Computed values

| Compound | Symmetry | Case | Method | Remark | Result |
|---|---|---|---|---|---|
| VSnS₂Se₂ | P3m1 | +1% biaxial strain in the (0001) plane | LDA | - | density of states within about 0.2 eV of the Fermi level 0.442 states/eV per atom; spin polarisation near the Fermi level 79.01 %; largest spin moment on one atom 1.427 μB |
| Ru2RhCo | P2/m | +3.38% shear strain between [100] and [010] | GGA-PBE | - | density of states within about 0.2 eV of the Fermi level 1.141 states/eV per atom; mean Fermi velocity 4.576 10⁵ m/s; energy relative to the unstrained cell 8.590 meV/atom; shear stress 6.028 GPa |
| CuAl₄ | I4/mmm | - | MS2 | - | density of states within about 0.2 eV of the Fermi level 0.334 states/eV per atom |
| LaPd₂In | P6₃/mmc | - | r²SCAN | doubtful: the average over energy may be far from the value at the Fermi level itself, and can even change the other way | density of states within about 0.2 eV of the Fermi level 0.513 states/eV per atom |
| TiWRu₂ | P4/mmm | - | AM05 | - | density of states within about 0.2 eV of the Fermi level 0.711 states/eV per atom; mean Fermi velocity 4.483 10⁵ m/s |
| CoPdSi₂ | Pmc2₁ | on the lattice of PtPdSi2 | LDA | - | density of states within about 0.2 eV of the Fermi level 0.351 states/eV per atom |
| PbTiN₂ | R-3m | - | GGA-PBE | - | density of states within about 0.2 eV of the Fermi level 0.155 states/eV per atom; mean Fermi velocity 2.996 10⁵ m/s |
| Nb₄N₅ | I4/m | - | GGA-PBEsol | - | density of states within about 0.2 eV of the Fermi level 0.206 states/eV per atom |
| hcp Cd | P6₃/mmc | - | PW91 | - | density of states within about 0.2 eV of the Fermi level 0.241 states/eV per atom; mean Fermi velocity 13.55 10⁵ m/s |
| HfNi2Si2 | I4/mmm | +3% biaxial strain in the (100) plane, other dimensions held | RPBE | - | density of states within about 0.2 eV of the Fermi level 0.562 states/eV per atom |
| Ta2Se5 | Cmmm | - | rSCAN | - | density of states within about 0.2 eV of the Fermi level 0.575 states/eV per atom |
| Mn₆IrPt | P-6m2 | - | r²SCAN | - | density of states within about 0.2 eV of the Fermi level 0.717 states/eV per atom |
| TiPdNi₂Si₄ | Pm | +1.8% shear strain between [001] and [010] | GGA-PBE | - | density of states within about 0.2 eV of the Fermi level 0.571 states/eV per atom |
| MnCo₄Ni₃ | P-4m2 | - | GGA-PBEsol | - | density of states within about 0.2 eV of the Fermi level 0.969 states/eV per atom; spin polarisation near the Fermi level -29.96 %; largest spin moment on one atom 3.024 μB |
| PbSi₃C₂Ge₂ | Amm2 | at 10 GPa | MS2 | - | density of states within about 0.2 eV of the Fermi level 0.209 states/eV per atom |
| WTaGe₂Si₂ | P4mm | - | GGA-PBE | - | density of states within about 0.2 eV of the Fermi level 0.236 states/eV per atom |
| AgIn | P-6m2 | -1% biaxial strain in the (11-20) plane | GGA-PBE | - | density of states within about 0.2 eV of the Fermi level 0.310 states/eV per atom; mean Fermi velocity 11.14 10⁵ m/s; mean in-plane stress, positive in tension -0.677 GPa |
| ZrNb₂MoN₄ | P3m1 | - | rSCAN | - | density of states within about 0.2 eV of the Fermi level 0.310 states/eV per atom |
| MgAu4Sn | F-43m | - | GGA-PBEsol | - | density of states within about 0.2 eV of the Fermi level 0.349 states/eV per atom |
| Li₂MgTl | Fm-3m | - | SCAN | - | density of states within about 0.2 eV of the Fermi level 0.279 states/eV per atom; mean Fermi velocity 10.57 10⁵ m/s |
| Ga-I | - | at 8 GPa | GGA-PBE | - | density of states within about 0.2 eV of the Fermi level 0.182 states/eV per atom; mean Fermi velocity 8.277 10⁵ m/s |
| HfTa₂C₃ | P-3m1 | - | AM05 | - | density of states within about 0.2 eV of the Fermi level 0.272 states/eV per atom |
| Sn₃S₄Se₂ | - | freestanding sheet, on the lattice of Mo3S4Se2 | GGA-PBEsol | doubtful | density of states within about 0.2 eV of the Fermi level 0.385 states/eV per atom |
| In2TeP | Imma | - | r²SCAN+D3(BJ) | - | density of states within about 0.2 eV of the Fermi level 0.195 states/eV per atom |
| Co₂Ni₂GeSi₃ | Pm | +0.8% biaxial strain in the (001) plane | WC | - | density of states within about 0.2 eV of the Fermi level 0.375 states/eV per atom; energy relative to the unstrained cell 1.456 meV/atom; mean in-plane stress, positive in tension 2.351 GPa |
| LiPt₃ | Pm-3m | - | r²SCAN | - | density of states within about 0.2 eV of the Fermi level 0.563 states/eV per atom; mean Fermi velocity 5.245 10⁵ m/s |
| WC-type CrC | - | -3% biaxial strain in the (0001) plane, other dimensions held | rSCAN | - | density of states within about 0.2 eV of the Fermi level 0.268 states/eV per atom; mean Fermi velocity 4.216 10⁵ m/s; energy relative to the unstrained cell 41.77 meV/atom; mean in-plane stress, positive in tension -28.37 GPa |
| LaScPb | I4/mmm | - | LDA | - | density of states within about 0.2 eV of the Fermi level 1.578 states/eV per atom |
| HfTaC₂ | R-3m | - | optB88-vdW | - | density of states within about 0.2 eV of the Fermi level 0.289 states/eV per atom; mean Fermi velocity 7.248 10⁵ m/s |
| SbTaP₂I₂ | P-6m2 | at 2 GPa | LDA | - | density of states within about 0.2 eV of the Fermi level 0.403 states/eV per atom |
| TaWC2 | Pmm2 | - | RPBE | - | density of states within about 0.2 eV of the Fermi level 0.616 states/eV per atom; mean Fermi velocity 3.641 10⁵ m/s |
| CsLaTi₂Se₆ | P-6m2 | on the lattice of CsLaZr2Se6 | AM05 | - | density of states within about 0.2 eV of the Fermi level 0.329 states/eV per atom |